DFT results

Crystal & Space group & Case & Theory & Remark & CBM effective mass [m0] & lab value \\
\hline
Sn₂OF₅ & C2/m, no. 12 & - & DFT (PBEsol) & - & 0.47 & - \\
H4MnO2BrCl & Cm & +1.5% uniaxial strain along [010], other dimensions held & DFT (r2SCAN) & doubtful & 2.41 & - \\
ordered K₀.₅Na₀.₅NbO₃ & R3m, no. 160 & +1.2% shear strain between [0001] and [1-100] & DFT (r2SCAN) & - & 0.79 & - \\
α-gallium(III) arsenate & - & -1% biaxial strain in the (0001) plane & DFT (PBE) & - & 0.44 & - \\
Zn₂InScO₅ & P6₃/mmc, no. 194 & on the lattice of Zn2InGaO5 & DFT (PBEsol) & - & 0.25 & - \\
Sr2CaF6 & Immm & at 10 GPa & PBE+D4 & - & 0.53 & - \\
SrCaSn2O6 & Fm-3m & at 5 GPa & DFT (r2SCAN) & - & 0.25 & - \\
ordered Mg₀.₅Zn₀.₅O & Pmn2₁, no. 31 & - & PBE+D3(BJ) & - & 0.28 & - \\
LaPb₂TaO₆ & C2/m, no. 12 & +2.4% biaxial strain in the (001) plane & DFT (PBE) & - & 0.35 & - \\
ordered AgAl₀.₅Ga₀.₅Se₂ & I4̄, no. 82 & - & DFT (PBEsol) & - & 0.08 & - \\
wurtzite zinc monoselenide & - & +1.5% biaxial strain in the (0001) plane & DFT (PBE) & - & 0.09 & unstrained ZnSe (F-43m): electron mass 0.14 m_e (298 K) \\
InBN₂ & Cm, no. 8 & - & DFT (PBE) & - & 0.20 & - \\
BaCaSn2O6 & P4/mmm & - & DFT (PBEsol) & - & 0.19 & - \\
Hf₂ZrGeO₈ & P2/m, no. 10 & -1.5% biaxial strain in the (001) plane & DFT (PBEsol) & - & 0.54 & - \\
ordered Sn₀.₂Si₀.₈C & R3m, no. 160 & +1.5% shear strain between [1-100] and [0001] & DFT (PBE) & - & 0.39 & - \\
orthorhombic silicon(IV) sulfide & - & - & DFT-LDA & - & 0.87 & - \\